Simulation summary

At the r²SCAN level, Al3C2N [P-6m2, No. 187] shows a formation energy of -0.47 eV/atom. At the r²SCAN level, Sc3HfIrPt3BiSb3 [R3m] shows a volume of 21.6 Å³/atom. At the r²SCAN level, VMn4B3 [I4/mcm, No. 140] shows a largest atomic moment of 2.03 μB, a magnetisation of 1.02 T and a size of the spin polarisation at Fermi level of 15 %. According to r²SCAN+rVV10, Cs2Rb6AuTl6In5 [R-3, No. 148] has a formation energy of -0.24 eV/atom. According to r²SCAN, the Mn3Pd (10-11) surface [P63/mmc, No. 194] has a surface energy of 1.73 J/m2. At the r²SCAN+rVV10 level, the (001) surface of Sc2Te3 [Fddd] shows a surface energy of 0.50 J/m2. At the r²SCAN level, the K5Ag4TbAu4F32 (121) surface [P4, No. 75] (remark: may be polar) shows a surface energy of 0.31 J/m2. At the HSE level, scandium thiophosphate [P21/c, No. 14] shows a theoretical least direct gap of 3.21 eV. According to the learned potential PET-MAD, at its own relaxed structure and not DFT's, Hf11In6Ga4 [I4/mmm, No. 139] has a volume in a learned potential, at its own relaxed structure of 20.33 Å³ per atom, a formation energy in a learned potential, at its own relaxed structures of -0.406 eV per atom and an energy above rivals in a learned potential, at its own relaxed structures of -17 meV per atom. According to r²SCAN+rVV10, FeGa2S5 [Pnma, No. 62] has a formation energy of -0.59 eV/atom. At the GGA-PBEsol level, ScPt2Ga4 [R-3m, No. 166] shows a volume of 16.4 Å³/atom. According to the RPA on the volume (on PBEsol's orbitals), Na2CoAlO4 [P2/c, No. 13] has a volume by the RPA of 9.50 Å³ per atom.